DFT results

According to r²SCAN, wz-AlN:Sr,Sn with 4.17% Sr and 4.17% Sn as percentages of all cation sites (no applied stress, one SQS realization with cell contents Al$_{44}$Sr$_{2}$Sn$_{2}$N$_{48}$, uniformly poled (one domain)) (remark: not checked against measurements) has a second-order elastic constant C11 of 361 GPa, a second-order elastic constant C12 of 132 GPa, a second-order elastic constant C13 of 106 GPa, a second-order elastic constant C33 of 344 GPa and a second-order elastic constant C44 of 108 GPa.
At the r²SCAN level, an O atom (bonded to 2 In, 1 Ga and 1 Zn; 3.86 Å from the defect) at an O vacancy (charge +2; the missing O was bonded to 4 In; nearest metals In at 2.2 Å, In at 2.4 Å, In at 2.4 Å, In at 2.4 Å and Zn at 3.6 Å) in amorphous In-Ga-Zn-O (In:Ga:Zn = 5:1:3) (remark: not checked against measurements; a learned potential made the glass; without the cell's charged background, about 0.2 eV higher per unit of positive charge; with the core hole its sign may differ) shows an initial-state O 1s core-level shift (CLS) from the mean O binding energy in the defect-free film of 0.27 eV and a ΔE$_{B}$(O 1s, initial state) with respect to the same site in the defect-free cell of 0.19 eV.
At the LDA on r2SCAN geometries level, slip by 1/2[1-10] on (111) in cubic zinc monoselenide (ZnSe) (No. 216) (shuffle plane, 3% tension along the slip-plane normal, work done against that constant stress included) (remark: not checked against measurements) shows a γ$_{usf}$ with in-plane atomic positions held fixed and relaxation along the plane normal of 858 mJ/m².
At the ωB97M(2)//PBE0-D3(BJ) level, the gas-phase reaction Si(NMe2)3(OiPr) → SiH(NMe2)3 + Me2CO (remark: not checked against measurements) shows a reaction enthalpy at 298 K of 169.7 kJ/mol.